DFT results

At the PET-MAD-S 1.6 (machine-learned potential) level, CdSn4S5 (I4/mmm) shows a formation energy from the elements of -0.50 eV atom⁻¹.